Formula & Symmetry & System & observed & Theory & Theoretical bandgap energy [eV] \\
\hline
GaRu2YC & #63 & - & - & r2SCAN & 0.00 \\
ordered ZnSn0.5Ge0.5WO6 & #147 & - & - & LDA & 2.19 \\
In2AgNi2Co3 & #160 & on the lattice of Pd3Ni2AgIn2 & - & HSE06 & 0.00 \\
Co3Ga & Pm-3m & +2% biaxial strain in the (001) plane & - & PBEsol+DMFT & 0.00 \\
Hg7STe6 & #119 & - & - & HSE06 & 0.00 \\
Zn5CdMgO7 & #160 & - & - & HSE06 & 1.96 \\
NiTi3S6 & #148 & +3% uniaxial strain along [1-100] & unstrained Ni0.3333TiS2 (alloy): band gap 0 eV (a metal, no gap) & AM05 & 0.00 \\
PbCuAu2Te4 & #121 & - & - & rMS-RPBEl & 0.00 \\